Simulation summary

diamond (C), Mg-O pair (Mg_C–O_C), charge 0, spin 1, about Cs symmetry, nucleus: O with 2 C at 1.42 Å and 1 Mg at 1.73 Å, part of the defect, 2.08 Å from the atom with the most spin by r2SCAN on HSE06 geometries (remark: the ground state is unsure) → ¹⁷O quadrupole coupling constant -12.4 MHz, net spin within the atom's Voronoi cell 0.097 electrons
T-phase (P4mm) PbTiO₃ (001) layer between two grounded Pt (001) contacts, 17 cation planes thick, ending in TiO2, fcc Pt strained to fit the film, abrupt single-domain model, with Al in place of all the outermost cations at its top interface, polarized toward the top interface, reached by spontaneous reversal from the opposite polarity, planes counted from the interface that the polarization points away from by r2SCAN+rVV10 (remark: not checked against measurements) → mean Bader charge per cation in cation plane 1 2.23 e, mean Bader charge per cation in cation plane 2 1.44 e, mean Bader charge per cation in cation plane 3 2.30 e, mean Bader charge per cation in cation plane 4 1.43 e, mean Bader charge per cation in cation plane 5 2.30 e, mean Bader charge per cation in cation plane 6 1.43 e
C substituting for O, with H added, near the a-Al₂O₃/a-InGaZn₄O₇ interface, at a depth of 0.3 Å in amorphous Al₂O₃ from interface 1 by TASK (remark: one site in one model; a metastable level in HSE06; the passivant doesn't stay bonded at the defect; a nearby site is lower; a lower state of another sort isn't counted; includes a wider rearrangement of the stack; an unsure charge correction; the same calculation in HSE06 missed its lab check) → Et − Ev (+7/+6), a-InGaZn₄O₇ 1.80 eV
ordered Hf₀.₅Zr₀.₅O₂ (Pc), Al-H pair (Al_Zr–Hᵢ), polar orthorhombic phase, Hf and Zr in alternate (001) planes, charge +1, spin 1/2, about C1 symmetry, nucleus: O with 1 Al at 1.97 Å, 2 Hf at 2.16 to 2.27 Å and 1 Zr at 2.39 Å, 2.53 Å from the atom with the most spin by r2SCAN on HSE06 geometries (remark: a lower, rearranged state exists) → ¹⁷O quadrupole coupling constant -1.23 MHz, net spin within the atom's Voronoi cell 0.025 electrons
silicon-rich amorphous SiN:H containing 13 at.% hydrogen (modeled as Si₅₂N₅₆H₁₆), one NH3 molecule by r2SCAN on r2SCAN+rVV10 geometries (remark: not checked against measurements; the glass is a bond-switching model; for the intact gas, which may also react with the glass) → incorporation energy at the lowest-energy site (relative to the isolated gas species, negative if bound, median of 5 supercells) -0.27 eV
YAG (Y3Al5O12) (Ia-3d), K on Al's site, on the 16a site with 6 O neighbours at a mean 1.92 Å, in the growth that favours it most, with chemical potentials relative to the elements of -2.2 eV for K and -6.85 eV for Al by r2SCAN with HSE06 band edges (remark: a lower state may be missing; not converged with the cell's size; not checked against measurements) → ΔEf(q = -2) with the Fermi energy at the VBM 10.05 eV, formation energy with the Fermi level at midgap 3.79 eV
indium zinc oxide (amorphous, 2 In per 1 Zn), O atom (bonded to 1 In and 3 Zn; 3.76 Å from the defect) at an O vacancy (charge +2; the missing O was bonded to 1 In and 3 Zn; nearest metals Zn at 1.8 Å, Zn at 2.0 Å, In at 2.7 Å, Zn at 2.7 Å and In at 3.3 Å) by HSE06 on r2SCAN geometries (remark: such values missed their lab check; a learned potential made the glass) → ¹⁷O quadrupole coupling C_Q (eQV_zz/h) 2.60 MHz
gas-phase dissociative electron attachment e⁻ + WCl5(NCMe) → WCl4(NCMe)⁻ (rearranged) + Cl, NCMe: acetonitrile by PBE0-D3(BJ)//ωB97X-D3(BJ) (remark: not checked against measurements) → thermochemical threshold Eth(0 K) 0.37 eV
reaction PtCl2(CO)2* → PtCl2(CO)* + CO* on Si-terminated PtSi(011) (axes b < a < c) precovered with 17.7 Pt per nm², slab area 1.58 × 10⁻¹⁴ cm² per cell by RPBE//rev-vdW-DF2 (remark: the surface itself rearranges; the clean surface's value is doubtful) → change in apparent activation energy relative to the clean surface, both measured from the gas phase -0.88 eV
amorphous InGaZnO4 of low density (5.24 g/cm³), In atom (bonded to 4 O; 3.14 Å from the defect) at an O vacancy with one H 2.1 Å away (charge -1; as H on metal; the missing O was bonded to 2 Ga and 1 Zn; the metals nearest to the vacant site are Ga at 1.4 Å, Ga at 1.4 Å, Zn at 1.9 Å, Ga at 3.8 Å and In at 3.8 Å) by r²SCAN (remark: such values missed their lab check, which had only other elements; a learned potential made the glass; metals trap two of the electrons, and in HSE06 such forms are almost never as stable as charge +1) → ¹¹⁵In nuclear quadrupole coupling constant (C_Q) 227 MHz, quadrupolar asymmetry parameter ηQ 0.50
ordered AlSb₀.₁₂₅As₀.₈₇₅ (F-43m), Cl dopant on a Sb site, alloy with an ordered atomic arrangement by r2SCAN with HSE06 band edges (remark: a charge may not be stable; unreliable, as a larger cell changes the relaxation energy greatly) → Franck-Condon shift dFC for capture of a hole by a center of charge +1 0.34 eV, mean phonon energy Eph for capture of a hole by the +1 charge state 28 meV
a-In–Ga–Zn–O with cation ratio In:Ga:Zn = 2:3:1, In atom (bonded to 5 O; 3.39 Å from the defect) at interstitial H (charge -1; as H on metal; nearest metals In at 1.9 Å, In at 2.0 Å, Ga at 3.0 Å, Ga at 3.2 Å and In at 3.4 Å) by r²SCAN (remark: not checked against measurements; a learned potential made the glass; the structure isn't a minimum in HSE06; usually not the lowest form at this charge; without the cell's charged background, about 0.2 eV higher per unit of positive charge; with the core hole its sign may differ) → initial-state In 1s core-level binding energy shift relative to the In average in the defect-free film 0.17 eV, defect-induced initial-state shift in the In 1s binding energy of the same atom 0.05 eV
GaN(10-10), with one NH2 on each top Ga and one H on each top N, etch step *Ga + *NH2 + HI(g) → *Ga-I + NH3(g) (HI turning NH2 into NH3), 0.99 nm² cell by rev-vdW-DF2//r2SCAN+rVV10 (remark: not checked against measurements) → ΔE (separated reactants → separated products) -0.98 eV, reaction energy ΔE at the most favourable site found (isolated reactants to isolated products) -1.08 eV
ferroelectric orthorhombic HfO₂, Si-Ti pair (Si_Hf–Ti_Hf), charge -3, spin 3/2, about C1 symmetry, nucleus: Ti with 7 O at 2.19 to 2.40 Å, part of the defect and with the most spin by r2SCAN on HSE06 geometries (remark: not checked against measurements; a state with opposed spins is lower; the ground state is unsure; the electron may be partly the host's own) → ⁴⁷Ti QCC -23.5 MHz
sinoite (Si₂N₂O), Al-Al pair (Al_Si–Al_Si), charge 0, spin 1, about C1 symmetry, nucleus: N with 2 Si at 1.76 to 1.77 Å and 1 Al at 1.89 Å, 2.91 Å from the atom with the most spin by HSE → p-orbital spin population in the atom's PAW sphere 0.474 electrons
H-transfer step from adsorbed CH₃CH₂CH to the Ir(100) surface, CH₃CH₂CH* → CH₃CH₂C* + H* by rev-vdW-DF2 (remark: not checked against measurements) → reaction energy relative to isolated adsorbed species, without coadsorbate interactions -0.82 eV
loss of one O atom from adsorbed HCOOH to the Mo(321) surface, leaving CHOH* and O*, at a CO precoverage of 9.0 per nm², slab area 1.11 × 10⁻¹⁴ cm² per cell by harmonic transition-state theory on r2SCAN+rVV10//rev-vdW-DF2 (remark: the same calculation in rev-vdW-DF2 missed its lab check on clean surfaces' barriers; the layer rearranges into a higher form than its reference, and a lower one may exist; the layer has a lower arrangement that the search missed; the barrier may be too high, as the path starts above the reactants' lowest state; the search may have missed a lower arrangement of the layer) → log10(k_rev/s⁻¹) at 300 °C, per site at unit coverages -0.7
AlRu (Pm-3m), Bi dopant on a Ru site, element-rich limits at μi = μi(pure element) or where a vacancy formation energy reaches zero, other compounds neglected by PBEsol on r2SCAN geometries (remark: not checked against measurements; may not be converged with the cell's size) → solution energy of Bi under Ru-rich conditions, relative to bulk Bi 2.58 eV, solution energy of Bi under Al-rich conditions, relative to bulk Bi 1.32 eV
Pd(111) with 1.0 Cl/nm² on the terrace, etch step *Pd + *Cl → PdCl(g) (the Pd is an adatom, and takes Cl from the terrace), periodic surface cell, 1.05 nm² in area by transition-state theory on rev-vdW-DF2//r2SCAN+rVV10 (remark: not checked against measurements; its electronic state is in doubt; the products lie above the transition state; the saddle may be that of another motion) → log10[k(25 °C)/s⁻¹] for crossing the barrier 11.1, log10[k(250 °C)/s⁻¹] for crossing the barrier 11.6, log10[k(600 °C)/s⁻¹] for crossing the barrier 11.9
zinc blende Si₀.₅Ge₀.₅, Au dopant on a Si site, an ordered alloy, charge +1, spin 1, about C1 symmetry, nucleus: Si with 4 Ge at 2.38 to 2.41 Å, 3.96 Å from the atom with the most spin, mean of 2 alike by r2SCAN on HSE06 geometries (remark: the ground state is unsure) → net spin within the atom's Voronoi cell 0.037 electrons
reaction Ru(Me-amd)2(CO)2* → Ru(Me-amd)(CO)2* + Me-amd* on Ru(0001) precovered with 1.3 Me-amd per nm², 1.59 nm² cell, Me-amd: N,N'-dimethylacetamidinate by harmonic transition-state theory on optB88-vdW//rev-vdW-DF2 (remark: the same calculation in rev-vdW-DF2 missed its lab check on clean surfaces' barriers; the search may have missed a lower arrangement of the layer; may be too fast, as any rise to the separated fragments isn't counted) → decadic logarithm of the forward rate coefficient in s⁻¹ at 200 °C 9.0, decadic logarithm of the forward rate coefficient in s⁻¹ at 300 °C 9.8, decadic logarithm of the forward rate coefficient in s⁻¹ at 400 °C 10.3, log10 of the reactive uptake coefficient at 300 °C, excluding site blocking by the layer 0.0
t-Hf₀.₇₅Zr₀.₂₅O₂:Ga (P42/nmc) with 6.25% Ga on the cation sublattice and 1.56% charge-compensating V_O on the O sublattice, zero pressure, one Hf₂₃Zr₇Ga₂O₆₃ SQS by HSE06 on r2SCAN+rVV10 geometries (remark: the same calculation in r2SCAN+rVV10 missed its lab check; the tetragonal cell is distorted, and is tetragonal only on average) → ΔE relative to the polar Pca2_1 phase 20.5 meV per formula unit
reaction Rh(acac)(cod)* + O* → Rh(acac)* + cyclo[CH(O)CH2CH2CHCHCH2CH2CH]* on Rh(211), acac: acetylacetonate, cod: 1,5-cyclooctadiene by rev-vdW-DF2 (remark: this method missed its lab check; the barrier may be far too high, as the path may not begin at the reactant's lowest pose; only an estimate, as no saddle converged) → Ea relative to separately adsorbed reactants 1.97 eV
SiH₃CH₃ adsorbed on the Si-terminated (111) face of CoSi₂ after preadsorption of 1.8 PF₃ species per nm², slab area 1.12 × 10⁻¹⁴ cm² per cell by rev-vdW-DF2 → q_ads (Bader) -0.01 e, ΔΦ_ads -0.11 eV, top harmonic vibrational frequency of the adsorbed species 3022 cm⁻¹
rutile GeO₂ (P4₂/mnm), Mo dopant on a Ge site, M_tot = 2 μ_B at q = 0, M_tot = 3 μ_B at q = -1 by HISS → ΔQ (0/-1) 0.89 amu^½ Å, maximum displacement of any atom between the q = 0 and q = -1 geometries 0.07 Å
β-Si₃N₄(0001) termination carrying 6.0 NH₂ + 6.0 NH per nm², intact adsorbed BuOH, θ = 0.67 nm⁻² by r2SCAN on r2SCAN+rVV10 geometries → ΔVL on adsorption with respect to the adsorbate-free substrate 0.18 eV
indium gallium oxide (amorphous, 1 In per 5 Ga), Ga atom (bonded to 4 O; 2.99 Å from the defect) at an O vacancy holding one H (charge +1; as H on metal; the missing O was bonded to 1 In and 2 Ga; nearest metals Ga at 2.0 Å, In at 2.1 Å, Ga at 3.0 Å, Ga at 3.1 Å and Ga at 3.6 Å) by r²SCAN (remark: such values missed their lab check; a learned potential made the glass) → C_Q (e²qQ/h) of ⁷¹Ga 23.1 MHz, quadrupolar asymmetry parameter ηQ 0.28
amorphous Ga-Zn oxide (Ga:Zn = 1:2), O atom (of those within 4 Å) whose 1s level changes most at an O vacancy (charge 0) by r2SCAN with half a core hole (remark: such values missed their lab check; a learned potential made the glass; some sites include a lasting rearrangement of the glass) → O K-edge XAS onset energy averaged over 28 sites (at a cross section of 0.25 Mb, broadened by 1 eV, aligned to the experimental ZnO peak) 531.94 eV, lower end of the range of oxygen K-edge onsets across 28 sites (defined at 0.25 Mb, 1 eV spectral broadening, energy axis calibrated with the measured ZnO peak) 530.99 eV, highest O K-edge XAS onset energy among 28 sites (at a cross section of 0.25 Mb, broadened by 1 eV, aligned to the experimental ZnO peak) 533.29 eV, standard deviation (1σ) of the O K-edge absorption onset over 28 sites 0.55 eV, mean O K-edge absorption threshold energy over the 6 sites coordinated to 2 Ga and 1 Zn (defined at 0.25 Mb, 1 eV broadening, energy axis calibrated on the measured ZnO peak) 532.38 eV, mean O K-edge absorption threshold energy over the 5 sites coordinated to 1 Ga and 2 Zn (defined at 0.25 Mb, 1 eV broadening, energy axis calibrated on the measured ZnO peak) 532.07 eV
perovskite-type BaTiO₃/BaSnO₃ superlattice with (001) interfaces, 1 and 1 cation planes in turn, stress-free, space group Amm2, pseudocubic axes a ≤ b, single domain at 0 K and fixed strain by r2SCAN+rVV10 with PBEsol's Born charges and ε∞ (remark: this method missed its lab check) → mean static relative permittivity 23.7, ε⊥(ω = 0) normal to the layers 25.8, static dielectric constant along a 22.7, εb(0) 22.7, static dielectric tensor component εcc 25.8
a-In–Ga–Zn–O with cation ratio In:Ga:Zn = 4:1:1, O atom (bonded to 2 In and 1 Ga at 1.91 to 2.11 Å), defect-free, melt-quenched sample 5 by HSE06 on r2SCAN geometries (remark: such values missed their lab check; a learned potential made the glass) → ¹⁷O quadrupole coupling C_Q (eQV_zz/h) 4.59 MHz
indium gallium oxide (amorphous, 2 In per 1 Ga), Ga atom (neighbours O at 1.81, 1.89 and 1.90 Å; H at 1.61 Å; nearest metal In at 3.02 Å; 1.61 Å from the defect) at an O vacancy holding one H (charge 0; as H on metal; the missing O was bonded to 2 In and 2 Ga; nearest metals In at 1.8 Å, Ga at 2.1 Å, In at 2.5 Å, Ga at 2.9 Å and In at 3.0 Å) by r²SCAN (remark: not checked against measurements; a learned potential made the glass; it may ionize in a larger cell; this method's Ga and In couplings were 30 to 70% too small in two measured radicals; the isotropic part lacks core polarization; this form is never the stable one in HSE06) → isotropic hyperfine parameter for ⁶⁹Ga 326 MHz, ⁶⁹Ga principal HFCC (smallest in magnitude) 306 MHz, principal ⁶⁹Ga hyperfine coupling constant of intermediate magnitude 308 MHz, principal ⁶⁹Ga hyperfine coupling constant of largest magnitude 365 MHz
OH-terminated amorphous Al₂O₃ (7.2 OH nm⁻²), C atom (in a molecule with no bond to the surface; bonded to O and Ru; one of 3 alike) of intact adsorbed tricarbonyl(1,3-cyclohexadiene)ruthenium, θ = 0.90 nm⁻² by r2SCAN ΔSCF on r2SCAN+rVV10 geometries (remark: its lab check passed, but had no case like this; one small patch, and a learned potential made the glass; the surface is metastable, as it has a lower form) → C 1s binding energy (referenced to the vacuum level of the adsorbate-free surface, calibrated to one measured line) 292.82 eV